Computed values

Compound  Symmetry  Case  Functional  Remark  Result
sodium ruthenium bismuth oxide (NaRuBi$_2$O$_6$)  R3  Ru$_{Bi}$ (q = 0) (site 1 of 2), supercell size: 30 atoms  SCAN  -  mean density of states in a window of roughly ±0.4 eV centred on E$_F$ 0.513 states/eV per atom
BaIr  P63/mmc  (11-20) surface, 10.5 Å film  PET-OMat-S (machine-learned potential)  -  surface energy σ 0.6 J/m²
Ca2PdIn  P4/mmm  -  HSE  -  mean density of states in a window of roughly ±0.4 eV centred on E$_F$ 0.429 states/eV per atom
Sc2Pt9Ni  P4/mmm  Ta substituting for Sc, 1 in 4  GGA-PBEsol  -  mean density of states in a window of roughly ±0.4 eV centred on E$_F$ 0.946 states/eV per atom; spin polarisation in the vicinity of the Fermi level -16.15 %
Mn-Ni-Al compound MnNi$_2$Al$_3$  P4/mmm  (110) slab, 7.9-Å-thick slab  r²SCAN  -  mean density of states in a window of roughly ±0.2 eV centred on E$_F$ 0.349 states/eV per atom; spin polarisation in the vicinity of the Fermi level -5.92 %; highest spin moment of any atom 3.472 Bohr magnetons
Y2CI2  R-3m  neutral C vacancy, 35-atom cell  r²SCAN  doubtful  total spin magnetic moment of the cell 0.253 Bohr magnetons; highest spin moment of any atom 0.010 Bohr magnetons
Ga$_5$N$_2$P$_2$As  Imm2  -  HSE  -  average volume per atom 17 Å^3/atom
Sc2IrPt  P4/mmm  (110) surface, 9.1 Å film  HSE  doubtful: it includes the strain energy of another functional's geometry  surface energy σ 1.6 J/m²
lanthanum palladium tin germanide (La$_2$Pd$_4$Sn$_3$Ge)  C222  Mg$_{Sn}$ (4-fold site), 1 out of 9  r²SCAN  -  mean density of states in a window of roughly ±0.4 eV centred on E$_F$ 0.536 states/eV per atom
tantalum sulfide (TaS$_2$)  R$\bar{3}$m  O$_{S}$, doped with 12.5% oxygen  rev-vdW-DF2  -  mean density of states in a window of roughly ±0.4 eV centred on E$_F$ 0.456 states/eV per atom
lanthanum tantalum silicide (LaTaSi$_3$)  -  (11$\bar{2}$0)-oriented slab, approximately 9 Å thick, indexed in the unit cell of the ordered structure  N12  -  calculated VBM–CBM gap 0.0 eV
Hf2MnRh  P4/mmm  (110) surface, 8.9 Å film  optB88-vdW  -  mean density of states in a window of roughly ±0.2 eV centred on E$_F$ 0.771 states/eV per atom; spin polarisation in the vicinity of the Fermi level -50.71 %; highest spin moment of any atom 2.165 Bohr magnetons